DFT results

Task: estimate the HSE06 result for monoclinic LiICl<sub>4</sub> [C2/c].
Answer: theoretical band gap 3.2 eV

Task: estimate the HSE06 result for monoclinic Ti<sub>2</sub>O<sub>3</sub>(OH)<sub>2</sub>·2H<sub>2</sub>O [C2/m].
Answer: theoretical band gap 4.6 eV